Calculated properties

compound & space group & functional & E_hull [meV atom⁻¹] & cohesive energy of the solid [eV atom⁻¹] & D_calc [g/cc] & formation energy with SOC [eV atom⁻¹] \\
\hline
HgCs₂Te & Fm-3m & r2SCAN+rVV10 & 12 & 2.14 & 5.68 & -0.916 \\